formula; symmetry; case; method; work function [eV]
MgMo2Si2; P4/mbm; (100) surface, 6.6 Å film; TM; 4.31
rhombohedral ZnMg₅(101̄0); R32, #155; d_slab = 6.2 Å; HSE06; 3.42
cubic ZnNiY₂(1 1 0); Fm3̄m, #225; d_slab = 7.3 Å; r2SCAN; 3.35
monoclinic Ru₂Y₄Mg₃(1 1 0); P2/m, #10; d_slab = 6.8 Å; r2SCAN; 2.95